| Compound | Space group | Theory | Calculated band gap [eV] |
|---|---|---|---|
| WTaCu2 | P-6m2 | TM | 0.00 |
| AuLuOS | Cmme, #67 | WC | 0.43 |